Calculated properties

1. a free-standing (011) film of 8 cation layers cut from polar orthorhombic (Pca21) ZrO2, polar axis c, with 3 HCl taken up on each face per 38 Å² cell: one-shot HSE06 on r2SCAN+rVV10 orbitals and geometries (remark: not checked against measurements; includes the effect of the field from its faces' net charge; it may have no barrier to the lower form; only metastable) slab energy in excess of the bulk crystal and free HCl at 0 K, divided by the total area of both surfaces -0.023 J/m^2, energy above the monoclinic bulk (space group P21/c), with HCl referenced to the free molecule at 0 K 55.5 meV per cation
2. 6-cation-layer free-standing (0001) slab of hexagonal wurtzite ZnO (P63mc), 2×2 surface unit cell (36 Å²) with 4 each of NH2⁻ and H⁺ adsorbed on the positive and negative sides, respectively: r2SCAN+rVV10 (remark: not checked against measurements; includes the effect of the field from its faces' net charge) slab energy in excess of the bulk crystal and free NH3 at 0 K, divided by the total area of both surfaces 1.132 J/m^2, total energy referenced to the bulk P63mc wurtzite crystal and isolated NH3 molecules (T = 0 K) 212.9 meV per cation
3. a free-standing (111) film of 5 cation layers cut from polar orthorhombic (Pca21) Hf0.5Zr0.5O2, polar axis c, Hf and Zr in alternate planes, with 4 × (O replaced by 2 F) on each face per 45 Å² cell: one-shot HSE06 on r2SCAN+rVV10 orbitals and geometries (remark: not checked against measurements; includes the effect of the field from its faces' net charge) slab excess energy over the bulk crystal and isolated HF and H2O at 0 K, divided by the combined area of both faces -1.032 J/m^2, relative energy ΔE with the bulk m-phase (P21/c) and isolated HF and H2O at 0 K as reference states -226.2 meV per cation, reaction energy relative to the bare film per O replaced by 2 F, consuming HF and releasing H2O (negative if favorable) -1.648 eV
4. a free-standing (111) film of 5 cation layers cut from cubic (Fm-3m) HfO2, with 2 × (O replaced by NH) on each face per 44 Å² cell: LDA on r2SCAN+rVV10 geometries (remark: not checked against measurements; the film left that phase as it relaxed, and what it became depends on the search) slab excess energy over the bulk crystal and isolated NH3 and H2O at 0 K, divided by the combined area of both faces 1.878 J/m^2, relative energy ΔE with the bulk m-phase (P21/c) and isolated NH3 and H2O at 0 K as reference states 681.6 meV per cation